{"compound": "CdMe2 adsorbed on α-cristobalite SiO2(101) with 4.9 single silanols per nm²", "system": "non-dissociative adsorption, θ = 0.61 nm⁻²", "method": "r2SCAN+rVV10", "shortest bond from adsorbate Cd to surface O [Å]": 2.63, "largest change in d(Cd–C) from the free to the adsorbed molecule [Å]": 0.024}